Simulation summary

Calculations on orthorhombic RbAuS (space group Cmcm, orthorhombic) with r2SCAN meta-GGA yield a net moment of 0.00 μB/atom.

With r2SCAN+rVV10, we obtain for cubic ScWI6 (space group Fm-3m, cubic) a net moment of 0.00 μB/atom.

With r2SCAN+U, we obtain for triclinic Na8Sr3MgNi4F24 (space group P1, triclinic) (remark: the magnetic order is undecided) a net moment of 0.20 μB/atom.

With r2SCAN meta-GGA, we obtain for rhombohedral IrAu3Zn4 (space group R3, rhombohedral) a net moment of 0.00 μB/atom.

Calculations on monoclinic TlHgF2 (space group C2/m, monoclinic) with r2SCAN+rVV10 yield a net moment of 0.00 μB/atom.

With r2SCAN meta-GGA, we obtain for Ni2H (space group P4/nmm) a net moment of 0.26 μB/atom.

Calculations on tetragonal Pb2CdF6 (space group I4/mmm, tetragonal) with PBE0 yield a net moment of 0.00 μB/atom.

With r2SCAN meta-GGA, we obtain for rhombohedral LiMgTl2 (space group R-3m, rhombohedral) a net moment of 0.00 μB/atom.

With r2SCAN+rVV10, we obtain for triclinic K3Bi2Br9 (space group P1, triclinic) a net moment of 0.00 μB/atom.

With r2SCAN meta-GGA, we obtain for monoclinic Ni4ZnP3 (space group Pm, monoclinic) a net moment of 0.00 μB/atom.

Calculations on orthorhombic K4Ag2Te3 (space group Cmcm, orthorhombic) with r2SCAN meta-GGA yield a net moment of 0.00 μB/atom.

Calculations on Ruddlesden-Popper Ba2ZrO4 with DFT (PBE) yield a net moment of 0.00 μB/atom.

Calculations on Li2CuAs (space group P63/mmc) with DFT (PBE) yield a net moment of 0.00 μB/atom.

Calculations on monoclinic Ba4Fe4O9F2 (space group P2, monoclinic) with r2SCAN meta-GGA yield a net moment of 0.00 μB/atom.

With DFT (PBE), we obtain for hexagonal NpRhSn (space group P-62m, hexagonal) a net moment of 0.00 μB/atom.

Calculations on monoclinic Cs2RbGdCl6 (space group P21/c, monoclinic) with r2SCAN+rVV10 (remark: the magnetic order is undecided) yield a net moment of 0.70 μB/atom.

Calculations on cubic RbBiF6 (space group Fm-3m, cubic) with PBE0 yield a net moment of 0.00 μB/atom.

Calculations on monoclinic ZnSO4·H2O (space group C2/c, monoclinic) with r2SCAN meta-GGA yield a net moment of 0.00 μB/atom.

With r2SCAN meta-GGA, we obtain for monoclinic Zn2GaSi2As5 (space group C2, monoclinic) a net moment of 0.00 μB/atom.

Calculations on Au2ReCl6 (space group I4/m) with r2SCAN+rVV10 yield a net moment of 0.00 μB/atom.

With r2SCAN+U, we obtain for tetragonal MnU2O6 (space group I4/mmm, tetragonal) a net moment of 0.78 μB/atom.

With r2SCAN meta-GGA, we obtain for BaMg4Ge2 (space group P42/mnm) a net moment of 0.00 μB/atom.

With r2SCAN meta-GGA, we obtain for hexagonal RbHgBi (space group P63/mmc, hexagonal) a net moment of 0.00 μB/atom.

With r2SCAN meta-GGA, we obtain for hexagonal GeNb3S6 (space group P63/mcm, hexagonal) a net moment of 0.00 μB/atom.

Calculations on tetragonal FeF4 (space group I4/m, tetragonal) with r2SCAN+U yield a net moment of 0.27 μB/atom.

With DFT (PBE), we obtain for hexagonal LaMgAs (space group P63/mmc, hexagonal) a net moment of 0.00 μB/atom.

With r2SCAN+U, we obtain for cubic V2O5 (space group F-43m, cubic) a net moment of 0.00 μB/atom.

Calculations on monoclinic Na2Ni5Co2O14 (space group C2, monoclinic) with r2SCAN+rVV10 yield a net moment of 0.00 μB/atom.

Calculations on monoclinic TlBa2I5 (space group Cc, monoclinic) with DFT (PBE) yield a net moment of 0.00 μB/atom.

Calculations on orthorhombic ScSbSe2S (space group Pnma, orthorhombic) with r2SCAN+rVV10 yield a net moment of 0.00 μB/atom.

With r2SCAN meta-GGA, we obtain for rhombohedral Sc3Hg4C (space group R-3, rhombohedral) a net moment of 0.00 μB/atom.

With r2SCAN meta-GGA, we obtain for T2-V5SiB2 a net moment of 0.00 μB/atom.